Crystal, Case, Functional, Shortest center-to-ligand Ti-N distance [Å], Longest Ti–N distance from the central atom to a ligand [Å], Smallest ∠(N–Ti–N) [deg], Widest angle at titanium between two Ti–N bonds [deg]
gaseous Ti(NCO)(NMe2)3, name: tris(dimethylamido)(isocyanato)titanium, ωB97X-D3(BJ), 1.867, 1.970, 108, 111